Calculated properties

HSE06 on r2SCAN geometries predicts that an In atom (bonded to 5 O at 2.05 to 2.26 Å) in amorphous In-Ga-Zn-O (In:Ga:Zn = 4:1:1) (non-defective cell, melt-quench realization 7) (remark: such values missed their lab check, which had only other elements; a learned potential made the glass) has a quadrupole coupling C_Q of ¹¹⁵In of -196 MHz. HSE06 on r2SCAN geometries gives an In atom (bonded to 6 O at 2.12 to 2.36 Å) in amorphous indium-zinc oxide (5:1 In:Zn) (non-defective cell, melt-quench realization 3) (remark: such values missed their lab check, which had only other elements; a learned potential made the glass; the sign means little, as η is near 1) a quadrupole coupling C_Q of ¹¹⁵In of 97 MHz. LAK on r2SCAN geometries predicts that an In atom (bonded to 5 O; 3.58 Å from the defect) at interstitial H (charge -1; as a hydroxyl; nearest metals In at 2.6 Å, Zn at 2.8 Å, In at 2.8 Å, In at 2.9 Å and In at 3.0 Å) in amorphous In-Ga-Zn-O (In:Ga:Zn = 3:1:1) (remark: such values missed their lab check, which had only other elements; a learned potential made the glass; it may ionize in a larger cell; metals trap two of the electrons, and in HSE06 such forms are almost never as stable as charge +1; includes a lasting rearrangement of the glass) has a quadrupole coupling C_Q of ¹¹⁵In of 225 MHz. HSE06 on r2SCAN geometries predicts that an In atom (bonded to 5 O at 2.08 to 2.16 Å) in amorphous indium-gallium oxide (2:1 In:Ga) (non-defective cell, melt-quench realization 7) (remark: such values missed their lab check, which had only other elements; a learned potential made the glass) has a quadrupole coupling C_Q of ¹¹⁵In of 123 MHz. LAK on r2SCAN geometries predicts that an In atom (bonded to 5 O; 4.00 Å from the defect) at interstitial H (charge -1; as H on metal; nearest metals Zn at 1.6 Å, In at 1.9 Å, In at 2.8 Å, Ga at 3.1 Å and In at 3.4 Å) in amorphous In-Ga-Zn-O (In:Ga:Zn = 3:2:1) (remark: such values missed their lab check, which had only other elements; a learned potential made the glass; usually not the lowest form at this charge; includes a lasting rearrangement of the glass; the sign means little, as η is near 1) has a quadrupole coupling C_Q of ¹¹⁵In of -109 MHz. HSE06 on r2SCAN geometries gives an In atom (bonded to 5 O; 3.64 Å from the defect) at an O vacancy with one H 4.4 Å away (charge -1; as H on metal; the missing O was bonded to 2 In and 2 Zn; the metals nearest to the vacant site are In at 1.8 Å, In at 2.0 Å, Zn at 2.2 Å, Zn at 3.2 Å and In at 3.5 Å) in amorphous indium-zinc oxide (2:1 In:Zn) (remark: such values missed their lab check, which had only other elements; a learned potential made the glass; the structure isn't a minimum in HSE06; it may ionize in a larger cell; metals trap two of the electrons, and in HSE06 such forms are almost never as stable as charge +1) a quadrupole coupling C_Q of ¹¹⁵In of -263 MHz. HSE06 on r2SCAN geometries predicts that an In atom (bonded to 5 O; to 6 O without the defect; 2.62 Å from the defect) at an O vacancy holding two H (charge +2; as one H on metal and a hydroxyl; the missing O was bonded to 4 In; nearest metals In at 2.0 Å, In at 2.3 Å, In at 2.4 Å, In at 2.9 Å and In at 4.0 Å) in amorphous form of In2O3 (remark: such values missed their lab check, which had only other elements; a learned potential made the glass) has a quadrupole coupling C_Q of ¹¹⁵In of 325 MHz. HSE06 on r2SCAN geometries gives an In atom (bonded to 6 O; 3.48 Å from the defect) at an O vacancy holding one H (charge +1; as H on metal; the missing O was bonded to 3 In and 1 Ga; nearest metals In at 2.0 Å, In at 2.1 Å, Ga at 2.1 Å, In at 2.7 Å and Ga at 3.7 Å) in amorphous indium-gallium oxide (3:1 In:Ga) (remark: such values missed their lab check, which had only other elements; a learned potential made the glass) a quadrupole coupling C_Q of ¹¹⁵In of -158 MHz. DFT-r2SCAN predicts that an In atom (bonded to 5 O; to 6 O without the defect; 2.80 Å from the defect) at an O vacancy holding one H (charge -1; as H on metal; the missing O was bonded to 3 In and 1 Ga; nearest metals In at 1.8 Å, Ga at 1.9 Å, In at 2.4 Å, In at 2.8 Å and In at 3.4 Å) in amorphous In-Ga-Zn-O (In:Ga:Zn = 10:1:1) (remark: such values missed their lab check, which had only other elements; a learned potential made the glass; it may ionize in a larger cell; metals trap two of the electrons, and in HSE06 such forms are almost never as stable as charge +1) has a quadrupole coupling C_Q of ¹¹⁵In of 310 MHz and a field-gradient asymmetry η of 0.30. HSE06 on r2SCAN geometries gives an In atom (bonded to 6 O; 3.96 Å from the defect) at interstitial H (charge -1; as H on metal; nearest metals Ga at 1.7 Å, In at 1.9 Å, Ga at 3.0 Å, Ga at 3.3 Å and In at 3.3 Å) in amorphous In-Ga oxide (In:Ga = 1:2) (remark: such values missed their lab check, which had only other elements; a learned potential made the glass; usually not the lowest form at this charge) a quadrupole coupling C_Q of ¹¹⁵In of -196 MHz. DFT-r2SCAN predicts that an In atom (bonded to 5 O and 1 H; to 5 O without the defect; 1.89 Å from the defect) at interstitial H (charge -1; as H on metal; nearest metals Zn at 1.6 Å, In at 1.9 Å, Zn at 2.4 Å, Zn at 2.5 Å and Ga at 2.9 Å) in amorphous In-Ga-Zn-O (In:Ga:Zn = 2:1:3) (remark: such values missed their lab check, which had only other elements; a learned potential made the glass; usually not the lowest form at this charge) has a quadrupole coupling C_Q of ¹¹⁵In of -181 MHz and a field-gradient asymmetry η of 0.72. HSE06 on r2SCAN geometries predicts that an In atom (bonded to 5 O; 3.23 Å from the defect) at interstitial H (charge -1; as a hydroxyl; nearest metals In at 2.6 Å, In at 2.7 Å, Ga at 2.7 Å, In at 2.8 Å and In at 3.0 Å) in amorphous In-Ga-Zn oxide (In:Ga:Zn = 2:1:2) (remark: such values missed their lab check, which had only other elements; a learned potential made the glass; it may ionize in a larger cell; metals trap two of the electrons, and in HSE06 such forms are almost never as stable as charge +1; includes a lasting rearrangement of the glass) has a quadrupole coupling C_Q of ¹¹⁵In of -218 MHz.